Computed values

Calculations on ZnInGaSnN4 in Pm with M06-SX (remark: doubtful: it includes the strain energy of another functional's geometry) yield an E_mix (ref. ZnGa2SnN4 and ZnIn2SnN4, both Pmm2) of 5.779 meV/atom.